Calculated properties

At the PBE0-1/3 level, trigonal Cd₃ZnSSe₃ (space group P3m1, no. 156) (uniaxially strained by +1.5% along [1-100], zero transverse strain) shows a calculated bandgap energy of 2.75 eV.
At the rVV10 level, MoZrSeTe3 (space group P3m1) shows a DOS within ~0.4 eV of E_F of 0.375 states/eV per atom.
At the DFT-PBEsol level, rhombohedral Y₄Si₂SeS (space group R3m, no. 160) shows a calculated bandgap energy of 0.00 eV.
According to SCAN+rVV10, tetragonal Pd₈Cd (space group I4/mmm, no. 139) has a DOS within ~0.2 eV of E_F of 1.287 states/eV per atom.
In the lab, InTe (6-coordinate, Fm-3m) at ambient pressure shows a bulk modulus of 69.7 GPa. According to DFT-PBEsol, rock-salt indium(II) telluride (at p = 1.5 GPa) has a bulk modulus B of 57 GPa.
At the DFT (r2SCAN) level, orthorhombic InAlPSb (space group P222₁, no. 17) shows a polycrystalline longitudinal elastic wave velocity v_l of 4.850 km s⁻¹, a v_t (polycrystal) of 2.708 km s⁻¹ and an elastic-constant Debye temperature T_D of 298.2 K.
According to DFT-PBEsol, rhombohedral Zr₇Ni₆ (space group R-3m, no. 166) has an enthalpy of formation of -0.36 eV per atom.
According to DFT-PBEsol, orthorhombic YPdMn (space group Pmma, no. 51) (remark: not the ground state; doubtful) has a lowest zone-center optical phonon frequency (negative if imaginary) of 71.91 cm⁻¹.
According to DFT-PBEsol, tetragonal Co₄NiAl₅ (space group P4/mmm, no. 123) has a lowest zone-center optical phonon frequency (negative if imaginary) of 107.4 cm⁻¹.
According to DFT (r2SCAN), tetragonal FeRh₄AuGa₂ (space group P4/mmm, no. 123) (using the FeRh₄CuGa₂ cell parameters) has an average nearest-neighbor distance of 2.560 Å and a mean bond length between the Au site and its 8 nearest neighbours of 2.630 Å.
At the DFT (LDA) level, monoclinic IrTeBr (space group C2/m, no. 12) shows a directional harmonic mean hole mass ⟨1/m_h*⟩⁻¹ of 0.827 m_0.
At the PET-OMat-S (machine-learned potential) level, orthorhombic Nb₂PtSi₂ (space group Immm, no. 71) shows a lowest zone-center optical phonon frequency (negative if imaginary) of 88.30 cm⁻¹.
At the vdW-DF-C09 level, monoclinic CaTiGe₂O₇ (space group C2, no. 5) ((001) biaxial strain, ε = -0.5%) shows a calculated direct gap E_g,dir of 3.297 eV.
When CoPd3 (phase not stated) is measured, the saturation moment per atom is 0.85 μB (extrapolated to 0 K and infinite field, magnetic induction). According to MS0, tetragonal CoPd₃ (space group P4/nmm, no. 129) has a net magnetization of 0.73 Bohr magnetons per atom.
According to SevenNet-0 (machine-learned potential), tetragonal LaGeTaO₆ (space group P4₂nm, no. 102) (remark: without LO-TO splitting) has a highest optical phonon frequency at Γ of 760 cm⁻¹.
According to hybrid DFT (HSE06), tetragonal Pd₅Ag₂Te (space group I4mm, no. 107) (ε_[001] = +2.4%, uniaxial) has a calculated bandgap energy of 0.00 eV.
According to PET-OMAD-S (machine-learned potential), η-AuSn₄ (space group Ccce, no. 68) (strained +6.75% in shear between [100] and [010]) has an E_strain of 2.576 meV/atom and a stress in shear of 0.489 GPa.
According to DFT (r2SCAN), tetragonal IrNiSi (space group P4/nmm, no. 129) has a C33 of 432.2 GPa, a C44 of 80.91 GPa, a Poisson's ratio (Voigt–Reuss–Hill average) of 0.359, a polycrystalline longitudinal elastic wave velocity v_l of 5.409 km s⁻¹, a v_t (polycrystal) of 2.536 km s⁻¹ and an elastic-constant Debye temperature T_D of 368.3 K.
According to SG4, monoclinic In₃AsSb₂ (space group Cm, no. 8) (ε_[010] = -0.8%, uniaxial) has a DOS within ~0.2 eV of E_F of 0.407 states/eV per atom.
At the hybrid DFT (HSE06) level, tetragonal Ca₄ZnO₅ (space group I4, no. 79) ((001) biaxial strain, ε = +1.5%) shows a calculated bandgap energy of 4.59 eV.
At the hybrid DFT (HSE06) level, Ba2AlNbO6 (space group Fm-3m) shows a V/N of 12.5 Å^3/atom.
At the DFT-PBEsol level, rhombohedral Ca₃Ir₂O₆ (space group R-3c, no. 167) (using the Ca₃Co₂O₆ cell parameters) shows a DOS within ~0.4 eV of E_F of 0.417 states/eV per atom, an electron spin polarization in an energy window around E_F of 25.20 % and a largest on-site spin moment of 0.370 μB.
At the r2SCAN+SOC level, In2BiSe (space group P4/mmm) shows a V/N of 28.2 Å^3/atom.
According to PET-OMat-S (machine-learned potential), triclinic Fe₃As₂O₈ (space group P-1, no. 2) ((001) biaxial strain, ε = -1%) has a V/N of 13.2 Å^3/atom.
At the DFT (r2SCAN) level, Sn3Ge4Si3 (space group Imm2) (-0.75% biaxial strain in the (001) plane) shows a calculated bandgap energy of 0.29 eV.
According to GLLB-SC, monoclinic Cd₂HgZnS₄ (space group Pm, no. 6) ((001) biaxial strain, ε = +3%) has an electron effective mass of 0.14 m_0.
According to SevenNet-0 (machine-learned potential), monoclinic Fe₂Co₃Pd₄ (space group C2/m, no. 12) (remark: doubtful: it relaxed to a cell whose proportions differ from the given one's by over 8%) has a bulk modulus B of 153 GPa.
According to DFT (r2SCAN), rhombohedral Ir₃Zn₂ (space group R-3m, no. 166) has a V/N of 14.0 Å^3/atom.
At the WC level, cubic Co₃Ge (space group Fm-3m, no. 225) shows a DOS within ~0.2 eV of E_F of 1.260 states/eV per atom, a mean carrier speed at the Fermi energy of 2.084 10⁵ m/s, an electron spin polarization in an energy window around E_F of -64.79 % and a largest on-site spin moment of 1.501 μB.
According to DFT (LDA), tetragonal La₂Ni₃MnGe₄ (space group P-4m2, no. 115) (remark: doubtful) has an electron spin polarization in an energy window around E_F of 17.91 %.
According to DFT (r2SCAN), cubic BaPd₅ (space group F-43m, no. 216) has a DOS within ~0.2 eV of E_F of 0.719 states/eV per atom.
At the DFT-PBEsol level, tetragonal Fe₅Co₃PtNi (space group P4mm, no. 99) (ε_[110] = -0.5%, uniaxial) shows a calculated bandgap energy of 0.00 eV.